| Crystal | System | Theory | Remark | Core-level Zn 2p binding-energy shift (relative to its element's mean in the defect-free film) [eV] |
|---|---|---|---|---|
| amorphous InGaZnO₄ quenched at 270 K/ps | Zn atom (neighbours O at 1.85, 1.85 and 2.13 Å; nearest metal In at 3.23 Å; 1.99 Å from the defect) at an O vacancy (charge +2; the missing O was bonded to 2 In and 1 Zn; nearest metals Zn at 2.0 Å, In at 2.0 Å, In at 2.6 Å, Ga at 3.1 Å and Ga at 3.2 Å) | LAK ΔSCF on r2SCAN geometries | not checked against measurements; a learned potential made the glass; without the cell's charged background, about 0.2 eV higher per unit of positive charge | 0.63 |